Simulation summary

| formula | symmetry | case | theory | remark | result |
|---|---|---|---|---|---|
| tetragonal NbScGe | I4/mmm | - | PET-MAD-S 1.6 (machine-learned potential) | without LO-TO splitting | highest zone-center phonon frequency 234 cm⁻¹ |
| UNI | P4/nmm | sheet, 2 layers | rVV10+SOC | doubtful | theoretical band gap 0.00 eV |
| triclinic Zn2AuLa8 | P-1 | - | r2SCAN | - | density of states within about 0.4 eV of the Fermi level 1.043 states/eV per atom |
| cubic AlIr7 | Fm-3m | Sn_Al, on 1 of 4 sublattice sites | LDA | doubtful: it includes the strain energy of another functional's geometry | substitution energy 2.14 eV |